crystal & symmetry & case & theory & remark & result \\
\hline
Zr2Ni2P3 & P-1 & Pd substituting for Ni (site 1 of 2), 1 in 8 & PET-OMat-S (machine-learned potential) & - & substitutional energy 0.45 eV \\
tantalum selenide Ta$_2$Se & P4/nmm & substitutional Ca impurity at the Ta site (Ca$_{Ta}$) (13-fold site), substituted fraction x = 1/16 & r2SCAN+D3(BJ) & - & lattice parameter a 3.394 Å; c 9.942 Å; mean distance between the dopant and its 13 nearest neighbours 3.110 Å; change in cell volume per atom 2.173 % \\
CaMgLaAg & P4mm & (110) surface, 10.6 Å film & DFT-r2SCAN & - & average nearest-neighbor distance ⟨d$_{NN}$⟩ 3.168 Å; slab thickness between the outermost nuclei 8.259 Å; shortest interatomic distance 3.058 Å \\
Fe3Al & P4/mmm & Cu substituting for Fe (next to 4 Al and 10 Fe), 1 in 24 & DFT-r2SCAN & - & density of states within about 0.4 eV of the Fermi energy 0.555 states/eV per atom; spin polarization near the Fermi level -37.83 %; M$_{tot}$ per cell 57.24 μ_B; highest spin moment of any atom 2.776 μ_B \\
sodium nickel gallium fluoride Na$_2$NiGaF$_7$ & Imma & substitutional Pb impurity at the Na site (Pb$_{Na}$) (site 1 of 2), substituted fraction x = 1/8 & r2SCAN+rVV10 & not the ground state & M$_{tot}$ per cell 7 μ_B; highest spin moment of any atom 1.589 μ_B \\
Cs4SSe & R-3m & - & PBEsol+D3(BJ) & - & calculated largest gap near E$_F$ 2.041 eV; calculated electronic gap between occupied and empty levels 2.041 eV \\
InGaAl3P5 & P1 & neutral Al vacancy (site 2 of 3), 40-atom cell & DFT-r2SCAN & - & average outward displacement of the defect's nearest neighbors 0.022 Å; largest displacement of a host atom 0.125 Å \\
silver tungsten selenide Ag$_2$WSe$_4$ & I$\bar{4}$2m & 2D sheet, 1 ML & rVV10 & - & hole effective mass (harmonic mean over directions) 0.488 m0 \\
Sc-Hf-Au compound ScHfAu$_4$ & P4/mmm & (110) face, slab thickness = 7.5 Å & DFT-PBEsol & - & density of states within about 0.2 eV of the Fermi energy 0.586 states/eV per atom \\
Ca$_5$SbP$_2$ & Fmmm & substitutional Se impurity at the P site (Se$_{P}$), substituted fraction x = 1/8 & DFT-PBEsol & - & density of states within about 0.4 eV of the Fermi energy 0.302 states/eV per atom \\
Y3Sc2AlN6 & Cm & - & DFT-r2SCAN & - & ΔE$_f$ -1.81 eV per atom \\
Sn$_2$Ge$_3$SiN$_8$ & R3m & neutral Sn vacancy (V$_{Sn}$) (4-fold site), 28-atom simulation cell, with respect to the elemental phases & DFT-PBEsol & - & formation enthalpy 7.88 eV \\
L21 ScPd$_2$Ga & - & (110) face, slab thickness = 20.0 Å & DFT (LDA) & doubtful: it includes the strain energy of another functional's geometry & E$_{surf}$ 1.47 J/m2 \\
Mg-Sc-Al compound Mg$_5$Sc$_6$Al & Cmmm & neutral H in an interstitial position (H$_{i}$), supercell size: 36 atoms & DFT-r2SCAN & - & largest displacement of a host atom 0.094 Å \\
calcium platinum aluminum germanide CaPt$_2$AlGe & P4/nmm & neutral Ca-on-Al antisite (Ca$_{Al}$), 30-atom simulation cell, with respect to the elemental phases & DFT-r2SCAN & - & formation enthalpy 1.47 eV \\
zirconium tin selenide Zr$_4$SnSe$_{10}$ & - & 2D sheet & DFT-PBEsol & - & VBM depth below vacuum 5.65 eV \\
magnesium gallium arsenide MgGaAs & C2 & (001) face, slab thickness = 15.0 Å & r2SCAN+D3(BJ)-ATM & doubtful: the cells may differ in a second way, such as a distortion that only some of them made, so their differences needn't come from the stated change & E$_{surf}$ 0.47 J/m2 \\
barium fluorosilicate & Fm$\bar{3}$m & (110) face, slab thickness = 15.1 Å & rev-vdW-DF2 & - & VBM depth below vacuum 7.36 eV \\
barium bismuth fluoride BaBi$_2$F$_{12}$ & P$\bar{1}$ & neutral F vacancy (V$_{F}$) (site 5 of 6), 30-atom simulation cell, with respect to the elemental phases & rVV10 & doubtful: a label or description may not fit the structure that was computed & formation enthalpy 2.04 eV \\
CaPd2Au4 & I4/mmm & Zn substituting for Au, 1 in 16 & PET-MAD-S 1.6 (machine-learned potential) & - & substitutional energy -0.48 eV \\
2H-YCuO2 & P63/mmc & Bi substituting for Cu, 1 in 8 & DFT-r2SCAN & - & substitutional energy 1.82 eV \\
Sn$_3$Ge$_{12}$Si & P3m1 & neutral F in an interstitial position (F$_{i}$), supercell size: 48 atoms & vdW-DF-cx & doubtful & M$_{tot}$ per cell 0.000 μ_B; highest spin moment of any atom 0.000 μ_B \\
Rh-Ir-Al compound RhIrAl$_4$ & P4/mmm & substitutional Mn impurity at the Rh site (Mn$_{Rh}$), substituted fraction x = 1/4 & DFT-r2SCAN & - & substitutional energy 1.60 eV \\
8H-SiC & P63mc & Se substituting for C (site 4 of 4), 12.5% Se & WC & - & calculated electronic gap between occupied and empty levels 0.000 eV \\